First-principles data

Ti5WMn4 (space group P4/mmm) by PBEsol -> formation energy -0.20 eV/atom
EuIn2Ir4Ge4 (space group I-42m, no. 121), (100) face, film thickness 10.4 Å by r2SCAN -> surface energy 1.94 J/m2
ordered Hf0.75Zr0.25O2 (space group Pm, no. 6), neutral Zr-on-Hf antisite (ZrHf) (site 3 of 3), 48 atoms per supercell by HSE06 -> calculated widest gap near the Fermi level 4.775 eV, calculated gap between filled and empty levels 4.775 eV
ordered YGa0.75Al0.25 (space group Pmm2, no. 25), neutral Al-on-Y antisite (AlY) (next to 2 Al and 5 Ga), relative to the pure elements, supercell of 32 atoms by OFR2 (remark: doubtful: it includes the strain energy of another functional's geometry) -> formation energy 1.90 eV
GaN (gallium(III) nitride), (110) slab, approximately 8 Å thick, with In on the outermost Ga sites by vdW-DF3-opt1 (remark: doubtful) -> work function 4.04 eV
Nb2CSi (space group P63/mmc, no. 194) by PET-OMAD-S (machine-learned potential) (remark: without LO-TO splitting) -> highest zone-center phonon frequency 612 cm-1
IrCo (space group Pnma) by r2SCAN -> net magnetic moment 1.04 μB/atom
Li2CrO2F (space group P-3m1, no. 164), Hg atom occupying a Li lattice site (HgLi), 1 in every 8 substituted by r²SCAN+rVV10 (remark: not the ground state) -> net spin moment of the cell 13 μB, largest spin moment on one atom 2.609 μB
Rb2PdSe2 (space group Immm), Cs substituting for Rb, 1 in 16 by SevenNet-l3i5+D3(BJ) (machine-learned potential) -> substitution energy 0.03 eV
HfZrCoSi2 (space group C2/m, no. 12), neutral Co-on-Hf antisite (CoHf), 30 atoms per supercell by r2SCAN -> mean outward shift of the defect site's first shell of neighbours -0.042 Å, largest shift of a host atom 0.136 Å
Cu4BiP10 (space group R3m, no. 160), neutral Bi-on-Cu antisite (BiCu) (3-fold site), relative to the pure elements, supercell of 30 atoms by r2SCAN -> formation energy 2.20 eV
Mn4LiCo7Si4 (space group Fd-3m, no. 227), large pair separation by HSE06 -> density of states within about 0.4 eV of the Fermi level 0.242 states/eV per atom, spin polarisation near the Fermi level 21.68 %, net spin moment of the cell 42.21 μB, largest spin moment on one atom 3.636 μB